DFT results

1. TiPt2Se3Te3 (P31m), +2.4% equibiaxial strain in (0001): r2SCAN-L density of states within about 0.2 eV of the Fermi level 0.173 states/eV per atom
2. LuRu2GeSi (I4mm): PBEsol+SOC density of states within about 0.2 eV of the Fermi level 0.538 states/eV per atom
3. SiBiTe3 (P2_1/m): HSE06 (remark: doubtful) density of states within about 0.2 eV of the Fermi level 0.203 states/eV per atom
4. In2AgSb (Amm2), using the In2AuSb cell parameters: PBEsol (remark: doubtful) density of states within about 0.2 eV of the Fermi level 0.352 states/eV per atom
5. MoSi4C5 (R3m), +1% equibiaxial strain in (0001): OFR2 density of states within about 0.2 eV of the Fermi level 0.133 states/eV per atom
6. La2Ni4Sb2CN (C2/m): HSE06 density of states within about 0.2 eV of the Fermi level 0.392 states/eV per atom
7. Pt3Ag5 (R-3m): rMS-RPBEl (remark: doubtful) density of states within about 0.2 eV of the Fermi level 0.386 states/eV per atom
8. Hf3ZrC2Te2 (P3m1): LDA density of states within about 0.2 eV of the Fermi level 0.234 states/eV per atom
9. GdPd2P2 (I4/mmm): PBEsol density of states within about 0.2 eV of the Fermi level 0.324 states/eV per atom, spin polarisation near the Fermi level -12.87 %, largest spin moment on one atom 6.735 μB
10. YbNiIn2 (Cmcm), under uniaxial strain of -3% in the [010] direction, other dimensions fixed: HSE06 density of states within about 0.2 eV of the Fermi level 0.335 states/eV per atom
11. FeRhPt4 (Amm2): LDA density of states within about 0.2 eV of the Fermi level 1.298 states/eV per atom, spin polarisation near the Fermi level 17.52 %, largest spin moment on one atom 3.047 μB
12. HfVMo2N4 (P3m1): optPBE-vdW (remark: doubtful: the average over energy may be far from the value at the Fermi level itself, and can even change the other way) density of states within about 0.2 eV of the Fermi level 0.475 states/eV per atom
13. CoPtCu5 (Cm), -1% equibiaxial strain in (001): PBEsol density of states within about 0.2 eV of the Fermi level 0.714 states/eV per atom, spin polarisation near the Fermi level -52.15 %, largest spin moment on one atom 1.557 μB, energy relative to the unstrained cell 2.201 meV/atom, mean in-plane stress, positive in tension -2.994 GPa
14. Ca2N2Br (C2/c), ε_biax = +1% in the (010) plane, all other strains zero: v2-sregTM (remark: doubtful: the average over energy may be far from the value at the Fermi level itself, and can even change the other way) density of states within about 0.2 eV of the Fermi level 0.401 states/eV per atom
15. NiAu3In (I4mm), ε_biax = +2% in the (100) plane, all other strains zero: r2SCAN density of states within about 0.2 eV of the Fermi level 0.537 states/eV per atom, energy relative to the unstrained cell 10.13 meV/atom, mean in-plane stress, positive in tension 4.585 GPa
16. CaMg6Pr (P-6m2): HSE06 density of states within about 0.2 eV of the Fermi level 0.808 states/eV per atom, spin polarisation near the Fermi level 38.72 %, largest spin moment on one atom 2.538 μB
17. Tl3BiTe4 (I4/mmm): HSE06 (remark: doubtful: the average over energy may be far from the value at the Fermi level itself, and can even change the other way) density of states within about 0.2 eV of the Fermi level 0.330 states/eV per atom
18. Cu2SiSe4 (I-42m), +1.6% equibiaxial strain in (110): HSE06 density of states within about 0.2 eV of the Fermi level 0.629 states/eV per atom
19. Co2Ir2NiAg (Amm2): BEEF-vdW density of states within about 0.2 eV of the Fermi level 1.341 states/eV per atom, spin polarisation near the Fermi level -20.91 %, largest spin moment on one atom 1.658 μB
20. NiAuSn8 (C222): PBEsol density of states within about 0.2 eV of the Fermi level 0.396 states/eV per atom, shear modulus (Hill average) 25.78 GPa, Young's modulus (Hill average) 68.54 GPa, Poisson's ratio (Hill average) 0.330, longitudinal speed of sound in a polycrystal 3.468 km/s, transverse speed of sound in a polycrystal 1.749 km/s
21. Cr5Al2CN2 (R-3m): r2SCAN (remark: not the ground state) density of states within about 0.2 eV of the Fermi level 0.366 states/eV per atom, spin polarisation near the Fermi level -19.14 %, largest spin moment on one atom 2.530 μB
22. EuMgSb (I4/mmm): HSE06 density of states within about 0.2 eV of the Fermi level 0.170 states/eV per atom, spin polarisation near the Fermi level 39.38 %, largest spin moment on one atom 6.715 μB
23. Hf3C2 (P4/mbm): PBEsol (remark: doubtful) density of states within about 0.2 eV of the Fermi level 0.587 states/eV per atom
24. Mg2RhAl3 (R-3m), at 15 GPa: PBEsol density of states within about 0.2 eV of the Fermi level 0.302 states/eV per atom
25. Ti6PtIn (Pm-3), at 6 GPa: r2SCAN density of states within about 0.2 eV of the Fermi level 1.047 states/eV per atom
26. Rh7Au2 (P-31m): HSE06 density of states within about 0.2 eV of the Fermi level 0.924 states/eV per atom
27. Pd5Co2Sn (I4/mmm): MS-B86bl density of states within about 0.2 eV of the Fermi level 0.980 states/eV per atom, spin polarisation near the Fermi level -64.51 %, largest spin moment on one atom 2.188 μB
28. Nb6AlSb (Pm-3): mBEEF density of states within about 0.2 eV of the Fermi level 1.317 states/eV per atom
29. Ca2MgPd4Al3 (P-4m2): HSE06 density of states within about 0.2 eV of the Fermi level 0.352 states/eV per atom
30. PtAu2Ag4 (Cmmm): r2SCAN density of states within about 0.2 eV of the Fermi level 0.280 states/eV per atom
31. Ca2TaHfO6 (R3): PBEsol density of states within about 0.2 eV of the Fermi level 0.302 states/eV per atom
32. Ag5SnSb (P4/mmm): PBEsol density of states within about 0.2 eV of the Fermi level 0.283 states/eV per atom